First-principles data

We ran HSE06 hybrid DFT on yttrium aluminum gallium nitride (YAl2GaN4) [No. 25] and found that its calculated E_gap is 3.03 eV.